DFT results

Within r2SCAN, Li<sub>7</sub>N<sub>2</sub>I (Fd-3m) is found to have an E<sub>f</sub> of -0.64 eV/atom.
Within r2SCAN+rVV10, Zr<sub>2</sub>Mn<sub>4</sub>BeN<sub>2</sub> (Ama2) is found to have an E<sub>f</sub> of -0.85 eV/atom.